Sc2PdSb2 (R3m) | r2SCAN+rVV10 | ρ: 6.35 g/cc | cohesive energy E_c: 4.79 eV per atom | DOS(E_F): 0.223 per eV per atom
tetragonal ZnBe3O4 (I-42m) | DFT-r2SCAN | ρ: 4.08 g/cc | decomposition energy (negative if stable): 82 meV per atom | cohesive energy E_c: 5.57 eV per atom
AgMg2GaSe4 (Pmn21) | DFT-r2SCAN | ρ: 4.38 g/cc | decomposition energy (negative if stable): 7 meV per atom | cohesive energy E_c: 3.41 eV per atom
GaAl3Te5 (R32) | r2SCAN+rVV10 | ρ: 4.71 g/cc | decomposition energy (negative if stable): 33 meV per atom | cohesive energy E_c: 3.42 eV per atom
hexagonal ZrNiSn (P-62m) | DFT-r2SCAN | ρ: 8.35 g/cc | decomposition energy (negative if stable): 201 meV per atom | cohesive energy E_c: 5.09 eV per atom | DOS(E_F): 0.35 per eV per atom; vs experiment: ZrNiSn (MgAgAs type, F-43m): density 7.81 g/cm³ (X-ray density, X-ray powder diffraction)
tetragonal YCo4B4 (P42/nmc) | DFT-r2SCAN | ρ: 7.07 g/cc | decomposition energy (negative if stable): 17 meV per atom | DOS(E_F): 0.38 per eV per atom
orthorhombic MgGaAlO4 (Imma) | DFT-r2SCAN | ρ: 4.52 g/cc | decomposition energy (negative if stable): 63 meV per atom | cohesive energy E_c: 5.56 eV per atom
tetragonal Ca5Ag3 (I4/mcm) | r2SCAN+rVV10 | ρ: 3.74 g/cc | decomposition energy (negative if stable): -8 meV per atom | cohesive energy E_c: 2.81 eV per atom | DOS(E_F): 0.64 per eV per atom
Ba2BiV3O11 (P21/c) | DFT-r2SCAN | ρ: 5.07 g/cc | decomposition energy (negative if stable): 14 meV per atom | cohesive energy E_c: 5.76 eV per atom
hexagonal Ti3AlSnB3 (P-6m2) | DFT-r2SCAN | ρ: 5.09 g/cc | decomposition energy (negative if stable): 71 meV per atom | cohesive energy E_c: 5.67 eV per atom | DOS(E_F): 0.27 per eV per atom
monoclinic K3Sc4Te8 (C2/m) | r2SCAN+rVV10 | ρ: 4.55 g/cc | cohesive energy E_c: 4.03 eV per atom | DOS(E_F): 0.196 per eV per atom
ThRu2P2 (Pnma) | r2SCAN+rVV10 | ρ: 10.11 g/cc | decomposition energy (negative if stable): -36 meV per atom | cohesive energy E_c: 6.52 eV per atom